Calculated properties

crystal & case & theory & remark & electron barrier change due to interface doping, Φ_Bn(doped) − Φ_Bn(clean) [eV] \\
\hline
NiSi2(001)/Si(001) interface with Al substituted for Si & 1.69×10¹⁴ per cm² & DFT-r2SCAN & an idealized interface; this method failed its lab check & 0.06 \\
W_Ni substitutional defect at the interface between NiSi(100) and Si(111) & 0.65×10¹⁴ per cm² & DFT-r2SCAN & an idealized interface; this method failed its lab check & 0.00 \\
Mg in place of In at the interface of Au(001) on InP(001) & 1.43×10¹⁴ per cm² & DFT-r2SCAN & a lone dopant may differ; an idealized interface; this method failed its lab check on Si and Ge & 0.17 \\
NiSi(001)/Si(001) interface with Sb substituted for Si & 1.12×10¹⁴ per cm² & DFT-HSE06 & a lone dopant may differ; an idealized interface; the same calculation in r2SCAN failed its lab check & -0.22 \\
TiN(111)/Si(111) interface with Al substituted for Si & 1.95×10¹⁴ per cm² & DFT-r2SCAN & a lone dopant may differ; an idealized interface; this method failed its lab check & 0.11 \\
H in an interstitial site at the interface between TiSi(001) and the Si(111) substrate & 0.49×10¹⁴ per cm² & DFT-r2SCAN & an idealized interface; this method failed its lab check & -0.01 \\
NiSi(001)/Si(001) interface with In substituted for Si & 0.56×10¹⁴ per cm² & DFT-r2SCAN & an idealized interface; this method failed its lab check & -0.02 \\
Se_Si at the WSi2(110)/Si(111) interface & 0.49×10¹⁴ per cm² & DFT-r2SCAN & an idealized interface; this method failed its lab check & -0.02 \\